First-principles data

Within transition-state theory on rev-vdW-DF2//r²SCAN+rVV10, Si(NCO)4 adsorbed on a full inhibitor layer of (dimethylamino)trimethylsilane (bound by SiMe3(NMe2) + H* → SiC3H9* + C2H7N; 0.7 per nm²) on methylated amorphous SiO2 (a model of SiOCH), with 2.8 Si-CH3 and 1.4 OH per nm² (1.45 nm² cell) (remark: not checked against measurements; one patch of a glass that a learned potential made; the slab may have a lower form; with estimated vibrations) is found to have an Arrhenius desorption activation energy of the intact molecule at 250 °C of 0.54 eV, a log10(k_des/s⁻¹) for molecular desorption at 150 °C of 11.3 and a log10(k_des/s⁻¹) for molecular desorption at 250 °C of 12.6.
Bis(cyclopentadienyl)ruthenium adsorbed on a full inhibitor layer of ethanol (bound by EtOH → C2H5O* + ½ H2; 5.7 per nm²) on bare (0001) face of ruthenium (1.57 nm² supercell) was studied in transition-state theory on r²SCAN+rVV10 (remark: not checked against measurements; with estimated vibrations), where its Arrhenius desorption activation energy of the intact molecule at 250 °C equals 0.42 eV, its log10 of the pre-exponential for desorption of the adsorbed molecule without reaction, in s⁻¹, at 250 °C equals 16.3, its log10(k_des/s⁻¹) for molecular desorption at 150 °C equals 11.2, its log10(k_des/s⁻¹) for molecular desorption at 250 °C equals 12.2 and its log10(k_des/s⁻¹) for molecular desorption at 350 °C equals 12.9.
Within transition-state theory on optB88-vdW//r²SCAN+rVV10, H2 adsorbed on O-terminated TiN(111) (a complete O layer on the sites of the next N layer, H on a third of the O) carrying the product of O-H* + MoOF₄ → O-MoOF₃* + HF (0.93 nm² supercell) (remark: not checked against measurements) is found to have an Arrhenius desorption activation energy of the intact molecule at 250 °C of 0.04 eV, a log10(k_des/s⁻¹) for molecular desorption at 150 °C of 11.6, a log10(k_des/s⁻¹) for molecular desorption at 250 °C of 11.7, a log10(k_des/s⁻¹) for molecular desorption at 350 °C of 11.7 and a log10(k_des/s⁻¹) for molecular desorption at 450 °C of 11.8.
Dicarbonyl(methylcyclopentadienyl)(nitrosyl)molybdenum adsorbed on amorphous MoO3 with 4.1 OH per nm² (a model of molybdenum's native oxide) (1.46 nm² cell) was studied in transition-state theory on r²SCAN+rVV10 (remark: not checked against measurements; one patch of a glass that a learned potential made), where its Arrhenius desorption activation energy of the intact molecule at 250 °C equals 1.01 eV, its log10 of the pre-exponential for desorption of the adsorbed molecule without reaction, in s⁻¹, at 250 °C equals 18.4, its log10(k_des/s⁻¹) for molecular desorption at 150 °C equals 6.3, its log10(k_des/s⁻¹) for molecular desorption at 250 °C equals 8.6, its log10(k_des/s⁻¹) for molecular desorption at 350 °C equals 10.2 and its log10(k_des/s⁻¹) for molecular desorption at 450 °C equals 11.3.
Within transition-state theory on optB88-vdW//r²SCAN+rVV10, butylsilane adsorbed on non-crystalline HfO₂ with 6.7 surface OH groups per square nanometer (1.19 nm² supercell) (remark: not checked against measurements; one patch of a glass that a learned potential made) is found to have an Arrhenius desorption activation energy of the intact molecule at 250 °C of 0.85 eV, a log10(k_des/s⁻¹) for molecular desorption at 150 °C of 7.1, a log10(k_des/s⁻¹) for molecular desorption at 250 °C of 9.0, a log10(k_des/s⁻¹) for molecular desorption at 350 °C of 10.3 and a log10(k_des/s⁻¹) for molecular desorption at 450 °C of 11.3.
Within transition-state theory on rev-vdW-DF2//r²SCAN+rVV10, MoCl5 adsorbed on a full inhibitor layer of phenol (bound by phenol → C6H5O* + H*; 1.7 per nm²) on amorphous Si3N4 with 4.3 NH2 and 4.3 NH per nm² (1.16 nm² cell) (remark: not checked against measurements; one patch of a glass that a learned potential made; the slab has a lower form; with estimated vibrations) is found to have an Arrhenius desorption activation energy of the intact molecule at 400 °C of 1.38 eV, a log10(k_des/s⁻¹) for molecular desorption at 250 °C of 5.9, a log10(k_des/s⁻¹) for molecular desorption at 400 °C of 8.9 and a log10(k_des/s⁻¹) for molecular desorption at 550 °C of 10.8.
Tetrakis(dimethylamido)hafnium adsorbed on a full inhibitor layer of bis(dimethylamino)dimethylsilane (bound by SiMe2(NMe2)2 → SiC4H12N* + C2H6N*; 1.3 per nm²), less one molecule per cell, on pristine cubic TaN(100), distorted (1.54 nm² supercell) was studied in transition-state theory on optB88-vdW//r²SCAN+rVV10 (remark: not checked against measurements; its electronic state is in doubt; the ideal slab's distortion is peculiar to this cell; with estimated vibrations), where its Arrhenius desorption activation energy of the intact molecule at 250 °C equals 3.35 eV, its log10(k_des/s⁻¹) for molecular desorption at 150 °C equals -14.3, its log10(k_des/s⁻¹) for molecular desorption at 250 °C equals -6.6 and its log10(k_des/s⁻¹) for molecular desorption at 350 °C equals -1.5.
Isopropoxodimethylaluminium adsorbed on a full inhibitor layer of aniline (bound by aniline → C6H6N* + ½ H2; 2.7 per nm²) on bare (110) face of tungsten (1.48 nm² supercell) was studied in transition-state theory on r²SCAN+rVV10 (remark: not checked against measurements; with estimated vibrations), where its Arrhenius desorption activation energy of the intact molecule at 250 °C equals 1.36 eV, its log10 of the pre-exponential for desorption of the adsorbed molecule without reaction, in s⁻¹, at 250 °C equals 19.9, its log10(k_des/s⁻¹) for molecular desorption at 150 °C equals 3.6, its log10(k_des/s⁻¹) for molecular desorption at 250 °C equals 6.8 and its log10(k_des/s⁻¹) for molecular desorption at 350 °C equals 8.9.
Within transition-state theory on r²SCAN+rVV10, diethylzinc adsorbed on a full inhibitor layer of (dimethylamino)trimethylsilane (bound by SiMe3(NMe2) + H* → SiC3H9* + C2H7N; 2.7 per nm²) on non-crystalline Al₂O₃ with 7.2 surface OH groups per square nanometer (1.11 nm² supercell) (remark: not checked against measurements; one patch of a glass that a learned potential made; the slab has a lower form; with estimated vibrations) is found to have an Arrhenius desorption activation energy of the intact molecule at 250 °C of 0.63 eV, a log10 of the pre-exponential for desorption of the adsorbed molecule without reaction, in s⁻¹, at 250 °C of 17.0, a log10(k_des/s⁻¹) for molecular desorption at 150 °C of 9.4, a log10(k_des/s⁻¹) for molecular desorption at 250 °C of 10.9 and a log10(k_des/s⁻¹) for molecular desorption at 350 °C of 11.9.
Within transition-state theory on rev-vdW-DF2//r²SCAN+rVV10, H2 adsorbed on a full inhibitor layer of trimethylamine (bound by NMe3 → C3H8N* + ½ H2; 3.3 per nm²) on bare (110) face of molybdenum (1.54 nm² supercell) (remark: r2SCAN+rVV10 missed its lab check on layers' densities and losses) is found to have an Arrhenius desorption activation energy of the intact molecule at 250 °C of 0.02 eV, a log10(k_des/s⁻¹) for molecular desorption at 150 °C of 12.8, a log10(k_des/s⁻¹) for molecular desorption at 250 °C of 12.8, a log10(k_des/s⁻¹) for molecular desorption at 350 °C of 12.8 and a log10(k_des/s⁻¹) for molecular desorption at 450 °C of 12.8.
Within transition-state theory on optB88-vdW//r²SCAN+rVV10, tricarbonyl(trimethylenemethane)ruthenium adsorbed on a full inhibitor layer of (dimethylamino)dimethyl(octyl)silane (bound by SiMe2(nOct)(NMe2) → SiC12H28N* + ½ H2; 1.3 per nm²) on bare (111) face of copper (1.48 nm² supercell) (remark: not checked against measurements; with estimated vibrations) is found to have an Arrhenius desorption activation energy of the intact molecule at 250 °C of 0.64 eV, a log10(k_des/s⁻¹) for molecular desorption at 150 °C of 10.0, a log10(k_des/s⁻¹) for molecular desorption at 250 °C of 11.4 and a log10(k_des/s⁻¹) for molecular desorption at 350 °C of 12.4.
Within transition-state theory on optB88-vdW//r²SCAN+rVV10, tricarbonyl(trimethylenemethane)ruthenium adsorbed on a full inhibitor layer of acetylacetone (enol) (bound by Hacac + OH* → C5H7O2* + H2O; 2.5 per nm²) on disordered RuO2 layer on Ru(0001), with 3.8 OH per nm² (a model of ruthenium's native oxide) (1.57 nm² cell) (remark: not checked against measurements; its electronic state is in doubt; one patch of a glass that a learned potential made; with estimated vibrations) is found to have an Arrhenius desorption activation energy of the intact molecule at 250 °C of 1.05 eV, a log10(k_des/s⁻¹) for molecular desorption at 150 °C of 5.0, a log10(k_des/s⁻¹) for molecular desorption at 250 °C of 7.4 and a log10(k_des/s⁻¹) for molecular desorption at 350 °C of 9.0.
Within transition-state theory on ωB97M-V//r²SCAN+rVV10, H2 adsorbed on Si(100)-(2×1), with one H on each dimer atom, carrying the product of Ru(PhEt)(Et-chd) → Ru(PhEt)* + Et-chd (1.18 nm² supercell) (remark: not checked against measurements; the precursor's own reaction is doubtful) is found to have an Arrhenius desorption activation energy of the intact molecule at 250 °C of 0.03 eV, a log10(k_des/s⁻¹) for molecular desorption at 150 °C of 12.1, a log10(k_des/s⁻¹) for molecular desorption at 250 °C of 12.2, a log10(k_des/s⁻¹) for molecular desorption at 350 °C of 12.2 and a log10(k_des/s⁻¹) for molecular desorption at 450 °C of 12.2.
Tricarbonyl(1,3-cyclohexadiene)ruthenium adsorbed on OH-terminated a-WO₃ (4.1 OH/nm²) as a model for tungsten native oxide (1.46 nm² supercell) was studied in transition-state theory on rev-vdW-DF2//r²SCAN+rVV10 (remark: not checked against measurements; one patch of a glass that a learned potential made), where its Arrhenius desorption activation energy of the intact molecule at 250 °C equals 0.51 eV, its log10(k_des/s⁻¹) for molecular desorption at 150 °C equals 11.7 and its log10(k_des/s⁻¹) for molecular desorption at 250 °C equals 12.9.
H2 adsorbed on a full inhibitor layer of trimethoxy(propyl)silane (bound by Si(nPr)(OMe)3 → SiC5H13O2* + CH3O*; 1.3 per nm²) on bare C54-phase TiSi₂(001) (1.57 nm² supercell) was studied in transition-state theory on optB88-vdW//r²SCAN+rVV10 (remark: r2SCAN+rVV10 missed its lab check on layers' densities and losses; the slab has a lower form), where its Arrhenius desorption activation energy of the intact molecule at 250 °C equals 0.26 eV, its log10(k_des/s⁻¹) for molecular desorption at 150 °C equals 11.7, its log10(k_des/s⁻¹) for molecular desorption at 250 °C equals 12.3, its log10(k_des/s⁻¹) for molecular desorption at 350 °C equals 12.7 and its log10(k_des/s⁻¹) for molecular desorption at 450 °C equals 12.9.